First-principles data

The reaction O-Mo(NtBu)2(NMe2)* + H2O + H2O → O-Mo(NtBu)2(OH)* + HNMe2 + H2O (co-reactant's ligand exchange; following O-H* + Mo(NtBu)2(NMe2)2 → O-Mo(NtBu)2(NMe2)* + HNMe2; the grafted Mo is bonded to one O of the surface) on alpha-cristobalite SiO$_2$ (101) surface, single silanol coverage 4.9 /nm² (in-plane supercell area 1.63 nm²) was studied in r²SCAN+rVV10, where its zero-point correction to E$_a$ from the adsorbed state equals -0.07 eV, its ZPE correction to the apparent activation barrier, measured from the separated reactants equals 0.12 eV, its zero-point correction to the co-adsorption energy of both molecules before reaction equals 0.19 eV and its change in zero-point energy from the separated reactants to the separated products equals 0.06 eV. The reaction CH3* → CH2* + H* (decomposition of an adsorbed fragment; the group's H moves to a surface C atom that is two bonds from its site) at two neighbouring top atoms (C-CH3 and bare C) on otherwise H-covered 4H-SiC(000-1) (0.98 nm² cell) was studied in r²SCAN+rVV10, where its zero-point vibrational energy correction to the barrier height equals -0.17 eV and its ZPE correction to the reaction energy equals -0.09 eV. Within r²SCAN+rVV10, the etch step (*Si)GeI3 → *SiI + GeI2(g) (GeI2 leaving) on hydrogen-terminated silicon (111) with one Si-H bond per top-layer atom (A$_{cell}$ = 1.15 nm²) is found to have a zero-point correction to the activation barrier of -0.02 eV and a zero-point correction to the reaction energy (to the separated products) of -0.02 eV. The reaction H(g) + Cl* → HCl(g) (abstraction by a radical) at a surface Ge atom next to Si on Cl-covered Si(001)-2×1 (2.36 nm² cell) was studied in r²SCAN+rVV10, where its zero-point correction to E$_a$ from the adsorbed state equals -0.01 eV, its ZPE correction to the apparent activation barrier, measured from the separated reactants equals 0.02 eV, its ΔZPE_ads before reaction equals 0.03 eV and its change in zero-point energy from the separated reactants to the separated products equals 0.14 eV. The etch step (*N)2Si(OH)2 + HCOOH(g) → (*N)Si(OCHO)(OH)2 + *NH (HCOOH breaking the Si-N back bond; once the site has reacted with 1 H2O; the site also has a dative bond to *NH2) on β-phase Si$_3$N$_4$(0001) with mixed surface termination, 6.0 NH$_2$ plus 6.0 NH per nm² (1.50 nm² slab cell) was studied in r²SCAN+rVV10, where its zero-point vibrational energy correction to the barrier from the adsorbed state equals -0.12 eV, its zero-point vibrational energy correction to the TS energy, with separated reactants as the zero of energy equals -0.09 eV, its zero-point energy correction to the pre-reaction adsorption energy equals 0.03 eV and its ZPE(product) − ZPE(separated reactants) equals 0.00 eV.